Calculated properties

| Compound | Case | Theory | Remark | Result |
|---|---|---|---|---|
| isolated system of one neutral magnesium atom and one neutral nickel atom | lowest-energy state found, zero impact parameter, as a function of c.m. collision energy | scalar-relativistic MP2 | not checked against measurements | classical turning point at 100 eV 0.868 Å; classical turning point at 300 eV 0.648 Å; classical turning point at 1000 eV 0.4344 Å; classical turning point at 3000 eV 0.2875 Å |
| isolated system of one neutral iodine atom and one neutral tantalum atom | lowest-energy state found, zero impact parameter, as a function of c.m. collision energy | scalar-relativistic CCSD(T) | not checked against measurements | classical turning point at 1000 eV 0.747 Å |
| isolated system of one neutral nitrogen atom and one neutral strontium atom | lowest-energy state found, zero impact parameter, as a function of c.m. collision energy | scalar-relativistic CCSD(T) | not checked against measurements | classical turning point at 1 eV 1.629 Å; classical turning point at 3 eV 1.500 Å; classical turning point at 10 eV 1.285 Å; classical turning point at 100 eV 0.838 Å; classical turning point at 300 eV 0.625 Å; classical turning point at 1000 eV 0.4113 Å |
| isolated system of one neutral carbon atom and one neutral lead atom | lowest-energy state found, zero impact parameter, as a function of c.m. collision energy | scalar-relativistic CCSD(T) | not checked against measurements | classical turning point at 300 eV 0.677 Å; classical turning point at 1000 eV 0.4648 Å; classical turning point at 3000 eV 0.3072 Å |
| isolated system of one neutral helium atom and one neutral lutetium atom | lowest-energy state found, zero impact parameter, as a function of c.m. collision energy | scalar-relativistic CCSD(T) | not checked against measurements | classical turning point at 3 eV 1.508 Å; classical turning point at 10 eV 1.209 Å; classical turning point at 30 eV 0.933 Å; classical turning point at 100 eV 0.659 Å; classical turning point at 300 eV 0.4649 Å; classical turning point at 1000 eV 0.2936 Å |
| isolated system of one neutral chromium atom and one neutral lead atom | lowest-energy state found, zero impact parameter, as a function of c.m. collision energy | scalar-relativistic MP2 | not checked against measurements; less sure, as one determinant describes the pair poorly | classical turning point at 3000 eV 0.4732 Å |
| isolated system of one neutral arsenic atom and one neutral krypton atom | lowest-energy state found, zero impact parameter, as a function of c.m. collision energy | scalar-relativistic MP2 | not checked against measurements | classical turning point at 1000 eV 0.613 Å |
| an isolated pair of neutral Mo and Xe atoms | lowest electronic state found, head-on collision, by centre-of-mass energy | scalar-relativistic CCSD(T) | not checked against measurements; less sure, as one determinant describes the pair poorly | classical turning point at 3 eV 2.227 Å |
| isolated system of one neutral zinc atom and one neutral osmium atom | lowest-energy state found, zero impact parameter, as a function of c.m. collision energy | scalar-relativistic ωB97M-V | not checked against measurements | classical turning point at 300 eV 0.877 Å; classical turning point at 1000 eV 0.658 Å; classical turning point at 3000 eV 0.4848 Å |
| isolated system of one neutral fluorine atom and one neutral tantalum atom | lowest-energy state found, zero impact parameter, as a function of c.m. collision energy | scalar-relativistic CCSD(T) | not checked against measurements; lacks spin-orbit coupling, which matters here | classical turning point at 1 eV 1.381 Å; classical turning point at 3 eV 1.343 Å; classical turning point at 10 eV 1.250 Å; classical turning point at 30 eV 1.101 Å; classical turning point at 100 eV 0.887 Å |
| isolated system of one neutral hydrogen atom and one neutral gold atom | lowest-energy state found, zero impact parameter, as a function of c.m. collision energy | scalar-relativistic MP2 | not checked against measurements | classical turning point at 1000 eV 0.2259 Å; classical turning point at 3000 eV 0.1319 Å |
| isolated system of one neutral indium atom and one neutral gold atom | lowest-energy state found, zero impact parameter, as a function of c.m. collision energy | scalar-relativistic Hartree-Fock | not checked against measurements | classical turning point at 1000 eV 0.760 Å; classical turning point at 3000 eV 0.559 Å |
| an isolated pair of neutral Ne and K atoms | lowest electronic state found, head-on collision, by centre-of-mass energy | scalar-relativistic CCSD(T) | not checked against measurements | classical turning point at 1000 eV 0.3844 Å; classical turning point at 3000 eV 0.234 Å |
| isolated system of one neutral tungsten atom and one neutral thallium atom | lowest-energy state found, zero impact parameter, as a function of c.m. collision energy | scalar-relativistic CCSD(T) | not checked against measurements; lacks spin-orbit coupling, which matters here; less sure, as one determinant describes the pair poorly | classical turning point at 1 eV 2.185 Å; classical turning point at 3 eV 2.067 Å; classical turning point at 10 eV 1.839 Å; classical turning point at 30 eV 1.580 Å |
| an isolated pair of neutral Xe and Ir atoms | lowest electronic state found, head-on collision, by centre-of-mass energy | scalar-relativistic MP2 | not checked against measurements; lacks spin-orbit coupling, which matters here | classical turning point at 1 eV 2.144 Å; classical turning point at 3 eV 1.996 Å; classical turning point at 10 eV 1.787 Å; classical turning point at 30 eV 1.550 Å; classical turning point at 100 eV 1.277 Å |
| isolated system of one neutral copper atom and one neutral germanium atom | lowest-energy state found, zero impact parameter, as a function of c.m. collision energy | scalar-relativistic LDA | not checked against measurements | classical turning point at 1000 eV 0.561 Å; classical turning point at 3000 eV 0.3921 Å |
| isolated system of one neutral nitrogen atom and one neutral chromium atom | lowest-energy state found, zero impact parameter, as a function of c.m. collision energy | scalar-relativistic CCSD(T) | not checked against measurements | classical turning point at 1000 eV 0.3501 Å; classical turning point at 3000 eV 0.2166 Å |
| an isolated pair of neutral Ni and Xe atoms | lowest electronic state found, head-on collision, by centre-of-mass energy | scalar-relativistic ωB97M-V | not checked against measurements | classical turning point at 1 eV 2.160 Å; classical turning point at 3 eV 1.867 Å; classical turning point at 10 eV 1.609 Å; classical turning point at 30 eV 1.364 Å; classical turning point at 100 eV 1.097 Å; classical turning point at 300 eV 0.871 Å |
| isolated system of one neutral phosphorus atom and one neutral cobalt atom | lowest-energy state found, zero impact parameter, as a function of c.m. collision energy | scalar-relativistic PBE0 | not checked against measurements | classical turning point at 1000 eV 0.4625 Å; classical turning point at 3000 eV 0.3079 Å |
| isolated system of one neutral neon atom and one neutral copper atom | lowest-energy state found, zero impact parameter, as a function of c.m. collision energy | scalar-relativistic MP2 | not checked against measurements | classical turning point at 1 eV 1.857 Å; classical turning point at 3 eV 1.545 Å; classical turning point at 30 eV 1.078 Å; classical turning point at 100 eV 0.836 Å; classical turning point at 300 eV 0.610 Å; classical turning point at 1000 eV 0.4128 Å |
| isolated system of one neutral krypton atom and one neutral ruthenium atom | lowest-energy state found, zero impact parameter, as a function of c.m. collision energy | scalar-relativistic ωB97M-V | not checked against measurements | classical turning point at 1 eV 2.215 Å; classical turning point at 3 eV 1.958 Å; classical turning point at 10 eV 1.688 Å; classical turning point at 30 eV 1.425 Å; classical turning point at 100 eV 1.143 Å; classical turning point at 300 eV 0.901 Å |
| an isolated pair of neutral B and F atoms | lowest electronic state found, head-on collision, by centre-of-mass energy | scalar-relativistic MP2 | not checked against measurements | classical turning point at 1000 eV 0.2101 Å; classical turning point at 3000 eV 0.113 Å |
| isolated system of one neutral lanthanum atom and one neutral lutetium atom | lowest-energy state found, zero impact parameter, as a function of c.m. collision energy | scalar-relativistic MP2 | not checked against measurements; far from CCSD(T), as second order isn't enough | classical turning point at 3 eV 1.982 Å; classical turning point at 10 eV 1.781 Å; classical turning point at 30 eV 1.531 Å |
| isolated system of one neutral vanadium atom and one neutral osmium atom | lowest-energy state found, zero impact parameter, as a function of c.m. collision energy | scalar-relativistic r2SCAN | not checked against measurements | classical turning point at 300 eV 0.842 Å; classical turning point at 1000 eV 0.632 Å; classical turning point at 3000 eV 0.4543 Å |